DFT results

Within ωB97X-D3(BJ), gaseous AlCl2(OH2)⁻ (singlet, in loosely held pieces, anion of: aquadichloroaluminium) is found to have a zero-point energy EZP of 0.716 eV, a lowest harmonic frequency of 20 cm-1 and an ω_max (harmonic) of 3819 cm-1.
Within r2SCAN+rVV10, the reaction SiH4(g) → SiH3* + H* (dissociative adsorption) at the two atoms of one dimer (bare Si and bare Si) on clean Si(001)-2×1, with one Ga atom in the nearest like top site that isn't bonded to the site (2.36 nm² cell) is found to have a Si–Si distance for the bond formed in the reaction, in the product of 2.34 Å and a H-Si bond length of the newly formed bond in the product of 1.49 Å.
Within r²SCAN, a Pt self-interstitial in Al1 Pt1 (P2_13) (in an open site, not as a dumbbell, lowest such form found) is found to have a relaxation volume V_rel calculated with a supercell of 128 lattice sites of 26.6 Å3 and a Q_Bader(Pt_i) of -1.82 e.
the gas-phase reaction GaMe2(tBu) → GaMe2 + tBu was studied in r2SCAN-D4//PBE0-D3(BJ) (remark: not checked against measurements), where its bond-breaking enthalpy at 298 K equals 236.1 kJ mol⁻¹.
gaseous WF2Cl4 (name: tetrachlorodifluorotungsten) was studied in r2SCAN-D4//ωB97X-D3(BJ) (remark: not checked against measurements), where its vertical ionization potential equals 10.79 eV, its adiabatic ionization energy (AIE) equals 10.32 eV, its vertical first electron affinity equals 3.55 eV, its adiabatic electron affinity Eea equals 3.81 eV and its vertical detachment energy (VDE) of the anion equals 3.94 eV.
Within ωB97M-V//r2SCAN+rVV10, the reaction O-H* + MoO2Cl2 → O-MoO2Cl* + HCl at a full inhibitor layer of (dimethylamino)trimethylsilane (bound by SiMe3(NMe2) + H* → SiC3H9* + C2H7N; 2.7 per nm²) on Mo native oxide, modeled as a-MoO3 with 4.1 OH/nm² (1.46 nm² cell) (remark: not checked against measurements; a surface atom is drawn up, over an unknown barrier; one patch of a glass that a learned potential made) is found to have a reaction energy including product desorption, relative to the separated reactants of -0.05 eV.
Within scalar-relativistic MP2, an isolated pair of neutral S and Os atoms (lowest electronic state found, relative to the separate atoms) (remark: not checked against measurements; lacks spin-orbit coupling, which matters here; far from CCSD(T), as second order isn't enough) is found to have an energy relative to the separated atoms at R = 1.4 Å of 12.76 eV.
Within scalar-relativistic CCSD(T), the strontium–xenon neutral-atom pair in isolation (lowest electronic state found, relative to the separate atoms) (remark: not checked against measurements) is found to have an energy relative to the separated atoms at R = 0.9 Å of 406.3 eV, an energy relative to the separated atoms at R = 1 Å of 275.6 eV, an energy relative to the separated atoms at R = 1.1 Å of 193.3 eV, an energy relative to the separated atoms at R = 1.2 Å of 137.9 eV, an energy relative to the separated atoms at R = 1.3 Å of 99.24 eV and an energy relative to the separated atoms at R = 1.4 Å of 72.77 eV.
Within RPBE at r2SCAN's lattice, a defect pair of C incorporated on the O sublattice and W incorporated on the Hf sublattice in baddeleyite-type hafnia (charge -1, at a 4-fold site of O, C1 symmetry) is found to have a C-W bond distance at the defect site of 1.871 Å.
interstitial H in amorphous In-Ga-Zn-O with an In:Ga:Zn atomic ratio of 2:3:1 (174-atom sample no. 7, Fermi level at the conduction band minimum, against ½H2) was studied in HSE06 (remark: a learned potential made the glass; the activation energy is too high, to judge by measurements), where its sum of the lowest formation energy and the long-range migration barrier, charge +1 equals 0.34 eV.
gaseous Mo(CH2CHCH2)4 was studied in PBE0-D3(BJ), where its molecular dipole equals 0.00 D, its HOMO energy equals -5.71 eV, its calculated HOMO-LUMO gap equals 5.50 eV, its vibrational energy at 0 K equals 758.0 kJ mol⁻¹ and its standard molar entropy at 298 K equals 459 J/(mol K).
Within LAK on r2SCAN geometries, an O atom (bonded to 1 In, 1 Ga and 2 Zn; 2.64 Å from the defect) at an O vacancy holding one H (charge +1; as H on metal; the missing O was bonded to 1 Ga and 3 Zn; nearest metals Ga at 1.9 Å, Zn at 2.1 Å, Zn at 2.7 Å, Zn at 3.3 Å and Zn at 3.4 Å) in a-InGaZnO4 at a low density of 5.53 g/cm³ (remark: such values missed their lab check; a learned potential made the glass) is found to have a ¹⁷O QCC (C_Q) of 1.63 MHz.
Within r2SCAN+rVV10, the reaction TiCl4 → TiCl3* + Cl* at a full inhibitor layer of bis(dimethylamino)dimethylsilane (bound by SiMe2(NMe2)2 → SiC4H12N* + C2H6N*; 1.1 per nm²), less one molecule per cell, on TiN (100), bare (1.78 nm² cell) (remark: its electronic state is in doubt) is found to have a shorter of the two reacting Ti-Cl distances at the TS of 2.62 Å, a transition-state Ti-Cl distance of the reacting pairs, longer of the two of 3.80 Å and a reacting Ti···N separation at the transition state of 1.95 Å.
A Si atom (bonded to 1 H at 1.49 Å, 1 O at 1.64 Å and 2 Si at 2.32 to 2.33 Å; 0.6 Å into the Si from the interface) in a stack of Si(001) with an overlayer of HfO2 was studied in PBEsol ΔSCF on HSE06 geometries (remark: atoms' shifts narrowly missed their lab check; one small model of the interface; the frozen core made Si's shifts 12% too large in test molecules), where its ΔEB(Si 2p) referenced to the average line position inside the silicon equals 0.76 eV, its initial-state ΔBE(Si 2p) vs. mean line in the Si interior equals 0.23 eV and its Si 2p final-state shift vs. the mean BE inside the Si layer equals 0.53 eV.
V_O in a-In-Ga-Zn-O (In:Ga:Zn = 2:1:3) (162-atom sample no. 1) was studied in HSE06 (relaxed in HSE06) (remark: a learned potential made the glass; not checked against measurements; the RPA puts such levels lower in energy), where its +2/0 transition level depth below the conduction band edge, from the global-minimum site of each charge state equals -0.63 eV.
the gas-phase ion-pair dissociation e⁻ + GeH2I2 → GeHI2⁺ + H⁻ + e⁻ was studied in PBE0-D3(BJ)//ωB97X-D3(BJ) (remark: not checked against measurements), where its thermochemical threshold at 0 K equals 10.11 eV.